When the reaction CHNH* → CNH* + H* on Al-terminated θ-CuAl2(001) is calculated with RPBE//rev-vdW-DF2 (remark: not checked against measurements), the reaction energy with each species adsorbed separately is 1.03 eV.